Computed values

Formula, System, Functional, Remark, Result
gaseous NiBr2, name: nickel dibromide, CCSD(T)//ωB97X-D3(BJ), not checked against measurements, ionisation energy (vertical) 10.73 eV; adiabatic electron affinity (AEA) 3.17 eV
gas-phase dissociative electron attachment e⁻ + Hf(NMe2)3(OH) → Hf(NMe2)3⁻ + OH, -, PBE0-D3(BJ)//ωB97X-D3(BJ), not checked against measurements, 0 K thermochemical limit for the reaction 5.50 eV